| formula | system | theory | remark | ΔGPC relative to isolated reactants (T = 25 °C) [kJ mol⁻¹] |
|---|---|---|---|---|
| Si–Ge bond cleavage in SiH₂(GeH₃)-GeH₃ (a cluster model of SiGe) by F⁻ in aqueous solution | with 2 extra explicit water molecules and 1 M etchant, via an associative route | ωB97M-V/C-PCM//B3LYP-D4 | this method missed its lab check | -34.6 |
| borosilicate glass B-O scission by OH⁻ (aqueous, cluster model B(OH)₂-OSi(OH)₃) | with 6 extra explicit water molecules and 1 M etchant, via an associative route | r2SCAN-D4/SMD//B3LYP-D4 | this method missed its lab check | -26.2 |
| nucleophilic cleavage by F⁻ of the Si–N bond in the SiF₃-N(SiH₃)₂ cluster model of Si3N4 in aqueous media | with 2 extra explicit water molecules and 1 M etchant, via an associative route | ωB97M-V/C-PCM//B3LYP-D4 | this method missed its lab check | -74.5 |
| the aqueous cleavage of the Si-F bond of SiH3-F by water (helped by HF) | 3 further explicit waters, etchant at 1 mol/L, associative path | ωB97M-V/C-PCM//B3LYP-D4 | this method missed its lab check | 47.9 |
| Si-O hydrolysis of Si(OH)₃-OAl(OH)₂(H₂O) (Al silicate cluster) aided by H₃PO₄(aq) | with 3 extra explicit water molecules and 1 M etchant, via an associative route | LC-ωPBE-D3(BJ)/SMD//B3LYP-D4 | this method missed its lab check; includes the metal's uptake of water; the metal may hold too few waters; forms with a further bridge, which can be much lower, were left out | -10.5 |
| Ge-Si bond breaking by NH₂O⁻(aq) in SiGe modeled as a GeH₂(OH)-SiH₃ cluster | with 3 extra explicit water molecules and 1 M etchant, via an associative route | ωB97M-V/SMD//B3LYP-D4 | this method missed its lab check | -13.1 |
| aqueous reaction Si(OH)₃-OH + H₃PO₄ (Si-O bond cleavage) | with 6 extra explicit water molecules and 1 M etchant, via an associative route | ωB97M-V/SMD//B3LYP-D4 | this method missed its lab check | 15.7 |
| aqueous cleavage of the Si-H bond of Si(CH3)3-H (a cluster model of hydrogen-rich SiC or SiCO) by F⁻ | with 3 extra explicit water molecules and 1 M etchant, via an associative route | PBE0-D3(BJ)/SMD//B3LYP-D4 | this method missed its lab check | 12.5 |